First-principles data

We ran GFN1-xTB (tight binding) on diamond-cubic Ge (at 2.5 gigapascals) and found that its enthalpy relative to the R-3 structure is -121.8 meV/atom. When monoclinic RuLaBa2O6 in C2/m (at 5 gigapascals) is calculated with WC (remark: doubtful: it includes the strain energy of another functional's geometry), the enthalpy relative to the R-3 structure is -0.130 meV/atom.